Computed values

LDA gives the (11-20) surface of Ba4Rh2AuZn in P-6m2 (4.5 Å film) a work function of 1.76 eV.
r2SCAN+D3(BJ) predicts that a sheet of GaSF (remark: doubtful) has an electron affinity of 3.25 eV.
OFR2 gives a neutral missing platinum atom (site 5 of 5) in tetragonal ordered Ta0.5Nb0.5Pt7 in P4/mmm (32-atom supercell) a density of states within about 0.4 eV of the Fermi level of 0.841 states/eV per atom.
PBEsol gives nickel on the copper site (site 1 of 2) in tetragonal Cu3AsS4 in I-42m (1/15 substitution) a density of states within about 0.4 eV of the Fermi level of 0.339 states/eV per atom.
HSE06 predicts that the (10-10) surface plane of hexagonal ZnTi6As2 in P-62m (17.8-Å-thick slab) (remark: doubtful: it includes the strain energy of another functional's geometry) has a surface energy of 2.11 J/m².
OFR2 predicts that germanium on the silicon site (next to 6 Hf, 2 Pd and 1 Si) in orthorhombic Pd4Hf3Si4 in Immm (25% Ge substitution) has a density of states within about 0.4 eV of the Fermi level of 0.310 states/eV per atom.
LDA gives the (100) surface plane of tetragonal CdK2GeO4 in I-4 (8.8-Å-thick slab) an ionization potential of 5.78 eV.
SevenNet-0 (machine-learned potential) gives hexagonal Ni3Pd3Ge2Si in P-62m (remark: doubtful: it relaxed to a cell whose proportions differ from the given one's by over 8%; without LO-TO splitting) a highest zone-center phonon frequency of 287 cm⁻¹.
PBEsol predicts that the (110) surface plane of tetragonal RhIrW2 in P4/mmm (7.7-Å-thick slab) has a density of states within about 0.2 eV of the Fermi level of 0.967 states/eV per atom.
HSE06 predicts that rhombohedral MnLi2TeO6 in R3 has a computed widest gap near the Fermi level of 2.944 eV, a computed gap between filled and empty levels of 2.944 eV and a largest spin moment on one atom of 2.747 μB.
r²SCAN gives the (001) surface plane of orthorhombic PtHfGe in Pnma (11.5-Å-thick slab) a surface energy of 2.15 J/m².
r²SCAN predicts that a neutral missing palladium atom (site 2 of 4) in tetragonal Pd9FeZr2 in P4/mmm (24-atom supercell) has a density of states within about 0.4 eV of the Fermi level of 0.337 states/eV per atom, a spin polarisation near the Fermi level of -24.98 %, a net spin moment of the cell of 8.746 μB and a largest spin moment on one atom of 3.676 μB.
SevenNet-0 (machine-learned potential) gives Ba4Zn2AsP3 in P1 a formation energy of -0.94 eV per atom.
r2SCAN+D3(BJ) gives a neutral sulfur antisite on the selenium site (site 4 of 8) in trigonal Sn4TiS2Se8 in P3m1 (45-atom supercell) a computed widest gap near the Fermi level of 0.338 eV and a computed gap between filled and empty levels of 0.338 eV.
HSE06 gives the (001) surface plane of cubic SnSrF6 in Fm-3m (17.5-Å-thick slab) a computed smallest direct gap of 7.444 eV.
r²SCAN gives a neutral missing manganese atom in tetragonal Al8Mn4Y in I4/mmm (26 atoms per supercell, pure elements as reference) a formation energy of 1.62 eV.